Simulation summary

crystal, symmetry, case, method, result
Co5Mn3, "Pmm2, no. 25", -, MACE-MPA-0 (machine-learned potential), volume per atom 10.7 Å³ per atom
GaFe6Ge, "P-6m2, no. 187", -3% biaxial strain parallel to (0001), SCAN, power reflection coefficient at 589 nm 59.20 %; RI at 589 nm 3.401; optical constant k at λ = 589 nm 3.739; RI at 193 nm 2.040; optical constant k at λ = 193 nm 1.917